Simulation summary

crystal & space group & case & method & result \\
\hline
Al2Ga4InYN8 & Cm & - & PET-MAD-S 1.6 (machine-learned potential) & volume per atom 12 Å³/atom \\
NbEr & P-6m2 & at the lattice parameters of ErHf & GGA-PBEsol & magnetization M 1.3 μB/atom \\
PbIn3Ag3Sb & Pm & - & r²SCAN & ⟨d_NN⟩ (Pb site, 10-fold coordination) 3.354 Å \\
Cd2Li & P6/mmm & at the lattice parameters of LiAg2 & LDA & electronic density of states near the Fermi level (within about 0.2 eV) 0.232 states/eV per atom; average electron speed at the Fermi level 11.38 10⁵ m/s \\
Ni3MgO4 & R-3m & - & GGA-PBEsol & bulk modulus K 208 GPa \\
NiCo4Si10 & C2/m & - & r²SCAN & electronic density of states near the Fermi level (within about 0.4 eV) 0.260 states/eV per atom \\
AlBN2 & P3m1 & shear strain of +1.5% between the [1-100] and [11-20] directions & GGA-PBE & lowest zone-center optical phonon frequency (negative if imaginary) 303.2 cm⁻¹ \\
Ga2NP & P3m1 & biaxially strained by -2% in the (0001) plane & revPBE & electronic density of states near the Fermi level (within about 0.2 eV) 0.091 states/eV per atom \\